DFT results

| Formula | Symmetry | Case | observed | Functional | Remark | Result |
|---|---|---|---|---|---|---|
| orthorhombic ZnSiN2 (010) deposited on orthorhombic MgSiN2 (010) | - | - | - | r2SCAN+rVV10 with HSE06 band edges | - | VBO (ZnSiN2 − MgSiN2) 0.233 eV; CBO (ZnSiN2 − MgSiN2) -0.476 eV |
| In0.875Ga0.125As/In0.3125Al0.6875As heterostructure, (001) orientation, at the in-plane lattice constant of In0.375Al0.625As | - | - | - | HSE06 + spin-orbit coupling | - | CBO (In0.3125Al0.6875As − In0.875Ga0.125As) 0.976 eV; VBO (In0.875Ga0.125As − In0.3125Al0.6875As) 0.483 eV; calculated bandgap of In0.875Ga0.125As 0.376 eV; calculated bandgap of In0.3125Al0.6875As 1.83 eV |
| Eu on InAlP2(110) | - | - | - | r2SCAN | - | interface energy E_int -2.08 J m⁻² |
| 3C-Ag (111)/orthorhombic perovskite NaMgF3 (101) | - | - | - | r2SCAN+rVV10 with HSE06 band edges | this method failed a lab check: a barrier's change between two metals on one substrate | electron Schottky barrier 3.65 eV; hole Schottky barrier 5.96 eV |
| HfTi2W | F-43m | partner: sapphire(0001) | - | a learned potential, on a structure that it relaxed and DFT didn't | - | work of adhesion Wad with α-Al₂O₃(0001) from a machine-learning potential (structure relaxed with that potential, not DFT) 3.36 J m⁻² |
| GaAs0.9375P0.0625/In0.5Al0.5As0.75P0.25 heterostructure, (001) orientation, at the in-plane lattice constant of GaAs | - | - | - | HSE06 + spin-orbit coupling | - | CBO (In0.5Al0.5As0.75P0.25 − GaAs0.9375P0.0625) 0.169 eV; VBO (GaAs0.9375P0.0625 − In0.5Al0.5As0.75P0.25) 0.229 eV; calculated bandgap of GaAs0.9375P0.0625 1.35 eV; calculated bandgap of In0.5Al0.5As0.75P0.25 1.75 eV |
| Fm-3m BaF2(110) on Pnma LaYO3(001) | - | - | - | r2SCAN+rVV10 with HSE06 band edges | - | VBO (BaF2 − LaYO3) -4.11 eV; CBO (BaF2 − LaYO3) -1.63 eV |
| Zr6Re6AlSi5 | P-62m | - | - | r2SCAN | - | ρ_calc 10.44 g cm⁻³; energy above the lowest-energy combination of other phases 29 meV atom⁻¹; cohesive energy 6.66 eV per atom; DOS(EF) 0.41 per eV per atom |
| I4/mcm TiSb2(101) on P42/nmc ZrO2(001) | - | - | - | r2SCAN+rVV10 | this method failed a lab check: work of separation | ideal work of separation (W_sep) 0.906 J m⁻² |
| cubic KBr (100) deposited on hexagonal BaAgSb (10-10) | - | - | - | r2SCAN+rVV10 | - | ideal work of separation (W_sep) 0.350 J m⁻²; minimum atom–atom distance between film and substrate 2.70 angstrom; interface dipole -1.92 eV |
| P4/nmm LaOCl(001) on R3m GeTe(11-20) | - | - | - | r2SCAN+rVV10 | - | ideal work of separation (W_sep) 0.209 J m⁻²; minimum atom–atom distance between film and substrate 3.31 angstrom; interface dipole -0.0210 eV |
| F-43m GaSb(110) on Fm-3m Mg2Sn(111) | - | - | - | r2SCAN+rVV10 | - | ideal work of separation (W_sep) 0.550 J m⁻²; minimum atom–atom distance between film and substrate 2.74 angstrom; interface dipole 1.18 eV |
| hexagonal Ru (10-11) deposited on fcc Cu (100), coincidence cell 2 | - | - | - | r2SCAN+rVV10 | - | ideal work of separation (W_sep) 4.24 J m⁻²; minimum atom–atom distance between film and substrate 2.47 angstrom; ΔΦ (Ru relative to Cu) 0.497 eV |
| orthorhombic HfMoNiB2 | Imm2, no. 44 | - | - | r2SCAN | - | ρ_calc 10.60 g cm⁻³; energy above the lowest-energy combination of other phases 91 meV atom⁻¹; cohesive energy 6.42 eV per atom; DOS(EF) 0.47 per eV per atom |
| YInO3/AgTa0.5Nb0.5O3 heterostructure, (001) orientation, at the in-plane lattice constant of YInO3 | - | - | - | a dielectric-dependent hybrid + spin-orbit coupling | this method failed a lab check: barrier for electrons | CBO (AgTa0.5Nb0.5O3 − YInO3) -1.57 eV |
| orthorhombic Cu2SnTe3 (010)/t-ZrO2 (001), coincidence cell 3 | - | - | - | r2SCAN+rVV10 with HSE06 band edges | this method failed a lab check: a barrier's change between two metals on one substrate | electron Schottky barrier 1.48 eV; hole Schottky barrier 4.21 eV |
| tetragonal Ti6AgIn | P4/mmm, no. 123 | - | - | r2SCAN | - | calculated band gap Eg 0.0 eV |
| Ta4Ga2N | P4/mmm | (110) surface | - | r2SCAN | - | E_vac − EF 3.8 eV |
| orthorhombic Ca2SnN | Cmcm, no. 63 | - | - | r2SCAN+rVV10 | - | W_adh with MgO(001) (DFT, r²SCAN+rVV10) 0.32 J m⁻²; wetting ratio Wad/2γ with MgO(001) (r²SCAN+rVV10) 0.15 |
| rhombohedral Sc2O3 | R-3c, no. 167 | - | Sc2O3 (Ia-3): cohesive energy = 7.07 eV per atom (heats of formation); Sc2O3 (body-centred cubic, Ia-3): density = 3.864 g/cm³ | r2SCAN | - | ρ_calc 3.92 g cm⁻³; energy above the lowest-energy combination of other phases 37 meV atom⁻¹; cohesive energy 7.14 eV per atom |
| hexagonal Hf4Ta2GaC5 | P6_3/mmc, no. 194 | - | - | r2SCAN | - | calculated band gap Eg 0.0 eV |
| In0.5Ga0.5As0.0625Sb0.9375/In0.125Al0.875As0.4375Sb0.5625 on In0.125Al0.875Sb(001) | - | - | - | HSE06 + spin-orbit coupling | - | CBO (In0.125Al0.875As0.4375Sb0.5625 − In0.5Ga0.5As0.0625Sb0.9375) 0.465 eV; VBO (In0.5Ga0.5As0.0625Sb0.9375 − In0.125Al0.875As0.4375Sb0.5625) 0.474 eV; calculated bandgap of In0.5Ga0.5As0.0625Sb0.9375 0.239 eV; calculated bandgap of In0.125Al0.875As0.4375Sb0.5625 1.18 eV |
| cubic MgPdP | F-43m, no. 216 | (210) facet | - | r2SCAN | perhaps lowered by a distortion | E_surf 0.8 J m⁻² |
| trigonal Sb2Te (0001)/orthorhombic PdP2O6 (210) | - | - | - | r2SCAN+rVV10 with HSE06 band edges | this method failed a lab check: a barrier's change between two metals on one substrate | electron Schottky barrier 2.26 eV; hole Schottky barrier 1.70 eV |
| TiSi2 (001) [Fddd] deposited on orthorhombic SrSnO3 (010) | - | - | - | r2SCAN+rVV10 | this method failed a lab check: work of separation | ideal work of separation (W_sep) 2.31 J m⁻² |
| B2 YRh | - | (211) facet | - | r2SCAN | - | E_vac − EF 3.2 eV |
| AgNbO3/NaSbO3 heterostructure, (001) orientation, at the in-plane lattice constant of Ca0.5Pb0.5Zr0.5Ge0.5O3 | - | - | - | a dielectric-dependent hybrid + spin-orbit coupling | - | VBO (AgNbO3 − NaSbO3) 1.43 eV; calculated bandgap of AgNbO3 2.26 eV; calculated bandgap of NaSbO3 3.12 eV |
| TiO2 (100) [P4_2/mnm] deposited on cubic HfO2 (111) | - | - | - | r2SCAN+rVV10 with HSE06 band edges | - | VBO (TiO2 − HfO2) 0.214 eV; CBO (TiO2 − HfO2) -1.84 eV |
| film of Ru on InAlAs2 (110) | - | - | - | r2SCAN | - | interface energy E_int 1.10 J m⁻² |
| hexagonal AlN (10-10) deposited on tetragonal MgSiAs2 (100) | - | - | - | r2SCAN+rVV10 with HSE06 band edges | - | VBO (AlN − MgSiAs2) -2.28 eV; CBO (AlN − MgSiAs2) 1.61 eV |
| 3C-Ag (100) deposited on cubic NbO (100) | - | - | - | r2SCAN+rVV10 | - | ideal work of separation (W_sep) 2.72 J m⁻²; minimum atom–atom distance between film and substrate 2.58 angstrom; ΔΦ (Ag relative to NbO) 0.985 eV |
| orthorhombic BiTaO4 (100) deposited on orthorhombic SrCaSi (101) | - | - | - | r2SCAN+rVV10 with HSE06 band edges | - | VBO (BiTaO4 − SrCaSi) -2.97 eV; CBO (BiTaO4 − SrCaSi) 0.403 eV |